We ran r2SCAN+rVV10//rev-vdW-DF2 on the reaction HF* → F* + H* on Al-terminated θ-CuAl2(001) (remark: the same calculation in rev-vdW-DF2 missed its lab check; the saddle is mainly another motion than the bond's breaking) and found that its activation barrier from the adsorbed reactant is 0.04 eV and its energy of the transition state relative to the gas-phase reactant is -0.21 eV.
When the decomposition of surface-bound NH3 to surface-bound NH2 and H on Ru(0001) with 9.8 coadsorbed NH per nm² (1.02 nm² surface supercell) is calculated with optB88-vdW//rev-vdW-DF2 (remark: the same calculation in rev-vdW-DF2 missed its lab check on clean surfaces' barriers; the layer rearranges into a higher form than its reference, and a lower one may exist), the activation barrier from the adsorbed reactant is 1.35 eV, the reverse activation barrier from the separately adsorbed products is 0.89 eV, the energy of the transition state relative to the gas-phase reactant is 0.84 eV and the energy of the transition state less that on the clean surface, both relative to the gas is 0.73 eV.
We ran r2SCAN+rVV10//rev-vdW-DF2 on the reaction Al(CH3CH(CH2)CH3)2(CH3CH(CH3)O)* → Al(CH3CH(CH2)CH3)(CH3CH(CH3)O)* + CH3CH(CH2)CH3* on Al-terminated γ-TiAl(110) (remark: the same calculation in rev-vdW-DF2 missed its lab check; the slab's lower magnetic state isn't used) and found that its activation barrier from the adsorbed reactant is 0.11 eV and its energy of the transition state relative to the gas-phase reactant is -2.16 eV.
When the reaction Ti(NH2)CpCl3* → TiCp(NH)Cl3* + H* on N/Ti-terminated TiN(100) is calculated with optB88-vdW//rev-vdW-DF2 (remark: the same calculation in rev-vdW-DF2 missed its lab check), the activation barrier from the adsorbed reactant is 1.38 eV.